Computed values

We ran BLYP on tetragonal TiMo$_5$ [P4/mmm] (remark: doubtful: the average over energy may be far from the value at the Fermi level itself, and can even change the other way) and found that its mean density of states in a window of roughly ±0.2 eV centred on E$_F$ is 0.615 states/eV per atom. We ran hybrid DFT (HSE06) on TaMo5 [P2/m] (+1% uniaxial strain along [100]) and found that its mean density of states in a window of roughly ±0.2 eV centred on E$_F$ is 0.395 states/eV per atom, its E$_{strain}$ is 1.380 meV per atom and its σ$_{uniaxial}$ (tensile > 0) is 3.127 GPa. We ran WC on rhombohedral CrMo$_4$ [R$\bar{3}$m] and found that its mean density of states in a window of roughly ±0.2 eV centred on E$_F$ is 0.686 states/eV per atom. We ran r2SCAN+SOC on orthorhombic YPt$_2$Cu$_3$ [Imm2] and found that its mean density of states in a window of roughly ±0.2 eV centred on E$_F$ is 0.233 states/eV per atom. We ran N12 on orthorhombic In$_2$Ga$_2$AsBi$_3$ [Pmm2] (with the lattice vectors of In$_2$Ga$_2$AsSb$_3$) and found that its mean density of states in a window of roughly ±0.2 eV centred on E$_F$ is 0.094 states/eV per atom. When orthorhombic Ir$_2$In$_2$B [Immm] (external pressure of 3 GPa) is calculated with DFT (r2SCAN), the mean density of states in a window of roughly ±0.2 eV centred on E$_F$ is 0.298 states/eV per atom. We ran hybrid DFT (HSE06) on tetragonal Nb$_3$Mo$_2$Co [P4/mmm] and found that its mean density of states in a window of roughly ±0.2 eV centred on E$_F$ is 0.527 states/eV per atom, its G$_{Hill}$ is 55.36 GPa, its Young's modulus E in the Hill approximation is 153.4 GPa, its C11 is 396.3 GPa, its C12 is 163.2 GPa and its C13 is 121.9 GPa. When HfTiVN3 [Imm2] is calculated with DFT-LDA, the mean density of states in a window of roughly ±0.2 eV centred on E$_F$ is 0.523 states/eV per atom. When tetragonal IrPd$_2$Zn [I4/mmm] is calculated with LAK, the mean density of states in a window of roughly ±0.2 eV centred on E$_F$ is 1.131 states/eV per atom and the average band velocity magnitude at E$_F$ is 2.146 10⁵ m/s. When rhombohedral Ta$_2$MoN$_3$ [R32] (-1% uniaxial strain parallel to [0001]) is calculated with rev-vdW-DF2, the mean density of states in a window of roughly ±0.2 eV centred on E$_F$ is 0.386 states/eV per atom, the E$_{strain}$ is 2.236 meV per atom and the σ$_{uniaxial}$ (tensile > 0) is -6.792 GPa. We ran r2SCAN+SOC on MoNi2Ru [P4/mmm] and found that its mean density of states in a window of roughly ±0.2 eV centred on E$_F$ is 1.520 states/eV per atom and its average band velocity magnitude at E$_F$ is 2.634 10⁵ m/s. We ran hybrid DFT (HSE06) on tetragonal Ti$_2$Ru$_3$AgAl$_2$ [P4/mmm] and found that its mean density of states in a window of roughly ±0.2 eV centred on E$_F$ is 0.120 states/eV per atom.